Simulation summary

r²SCAN+U+rVV10 gives monoclinic MnNbOF₅·4H₂O in P2₁, no. 4 a formation energy of the most stable exchange antisite pair of 2.39 eV. r²SCAN predicts that tetragonal Be₂SeS in P4̄m2, no. 115 has a theoretical density of 3.40 g/cm3, a formation energy ΔE_cp relative to the most competing phases of 16 meV/atom and an E_coh per atom of 4.33 eV/atom. r²SCAN predicts that MnNb8Mo3O32 in P1 (remark: the magnetic order is undecided) has a largest atomic magnetic moment of 0.72 Bohr magnetons, a J_s of 0.02 T and a ferromagnetic stabilization energy relative to the lowest competing magnetic order of 0.0 meV per magnetic atom. r²SCAN predicts that TbMn4Si2 in Cmmm has a mean E_vac for a set of vacancies of 1.95 eV. r²SCAN+rVV10 gives Y9In3N2 in P-3m1 a Wulff shape elongation of 1, an equilibrium morphology flatness of 1.08, a percentage area of the main crystallographic form in the equilibrium habit of 35 %, a Wulff-shape surface energy Σγ_hkl A_hkl/ΣA_hkl of 1.273 J m-2, a formation energy of a 5 nm nanoparticle of -0.695 eV/atom and a degree of sphericity of the equilibrium crystal habit of 0.95. r²SCAN gives Sr4Zn3Ga in Pmm2 an E_f of -0.26 eV/atom. r²SCAN+rVV10 predicts that monoclinic W₂Sc₅C₇ in C2/m, no. 12 has a net magnetization of 0.00 Bohr magnetons per atom. r²SCAN+rVV10 predicts that the (3 3 2) surface plane of C16 NiZr₂ in I4/mcm, no. 140 (ISPIN = 1) has a workfunction of 3.91 eV. RPBE gives monoclinic VTi₅C₆ in C2/m, no. 12 (compare: elements) a RPBE equilibrium volume of 10.12 A^3/atom and a RPBE formation energy of -0.719 eV/atom. r²SCAN+U gives trigonal HfMn₂Se₆ in P3̄m1, no. 164 a rigidity modulus of 15 GPa and a Young's modulus E of 37 GPa. r²SCAN gives cubic Ti₃HfN₄ in Pm3̄m, no. 221 a theoretical density of 7.76 g/cm3, a formation energy ΔE_cp relative to the most competing phases of 39 meV/atom, an E_coh per atom of 6.86 eV/atom and a DOS at E_F of 0.42 per eV per atom. r²SCAN+rVV10 predicts that orthorhombic TlCdI₃ (thallium cadmium triiodide) in Pnma, no. 62 has a net magnetization of 0.00 Bohr magnetons per atom. r²SCAN gives FeGa2Al6 in I4/mmm a cell volume per atom of 15.4 A^3/atom. r²SCAN+U predicts that cubic Al₄NiZnO₈ in F4̄3m, no. 216 has a theoretical smallest direct gap of 3.26 eV. r²SCAN gives the (101̄2) surface plane of trigonal Mn₂YbSb₂ in P3̄m1, no. 164 a surface formation energy of 0.74 J m-2. r²SCAN predicts that the (1 1 1) surface plane of orthorhombic RuNi₅Sc₆ in Cmmm, no. 65 (ISPIN = 1) has a workfunction of 3.26 eV. r²SCAN predicts that the (1 1 0) surface plane of tetragonal NbTaO₄ in I4₁, no. 80 has a surface formation energy of 1.45 J m-2. DD-r²SCANH with spin-orbit coupling predicts that orthorhombic SrHfO₃ (strontium hafnate) in Pnma, no. 62 has a smallest vertical gap relative to the band gap E_g, both from DD-r2SCANH of 0.00 eV. r²SCAN+rVV10 gives rock-salt holmium monotelluride an E_f of -1.47 eV/atom. r²SCAN+rVV10 predicts that orthorhombic GaCdAgTe₃ in C222, no. 21 has a theoretical density of 5.89 g/cm3, a formation energy ΔE_cp relative to the most competing phases of 20 meV/atom and an E_coh per atom of 2.86 eV/atom. r²SCANh gives Sc2(CN2)3 in R-3c a theoretical smallest direct gap of 4.54 eV, a theoretical density of 2.36 g/cm3 and a formation energy ΔE_cp relative to the most competing phases of -65 meV/atom. r²SCAN gives the (101̄3) surface plane of hexagonal Ni₂Si₃ in P6₃/mmc, no. 194 (remark: on (10−13), next to Si) an energy barrier for H₂O dissociation from the molecularly adsorbed state (r²SCAN) of 0.38 eV and a TS energy for H₂O bond scission calculated with the r2SCAN meta-GGA of -0.322 eV. band alignment in G0W0 (on r²SCAN's bands) predicts that the (0 0 1) surface plane of orthorhombic Cs₂TeO₄ (cesium tellurate) in Pnma, no. 62 has an IP (G0W0) of 7.52 eV and a G0W0 electron affinity of 1.15 eV. r²SCAN gives tetragonal Cu₂HoGe₂ in I4/mmm, no. 139 (remark: 4f moments left out) a net magnetization of 0.00 Bohr magnetons per atom.